Simulation summary

Crystal; Space group; Theory; max. AM spin splitting [eV]; Average AM spin splitting [eV]; Stabilization energy of the best altermagnetic state over the best non-altermagnetic state [meV per magnetic atom]
SrLaZnRuO6; P21; r²SCAN; 0.09; 0.016; -0.1
LiNbO3-type FeGaO3; R3c, No. 161; r²SCAN; 0.25; 0.030; 68.8
orthorhombic NiFeO(PO4); Pnma, No. 62; r²SCAN; 0.15; 0.019; 10.6